{"formula": "AuNa2Sb", "sg": "No. 63", "xc": "r2SCAN", "volumetric mass density [g/cm³]": 5.89, "E_compound − E_competing phases [meV/atom]": -51, "cohesion energy [eV per atom]": 2.58}
{"formula": "MnNiS2", "sg": "No. 156", "xc": "r2SCAN", "average volume per atom [Å3/atom]": 17.5}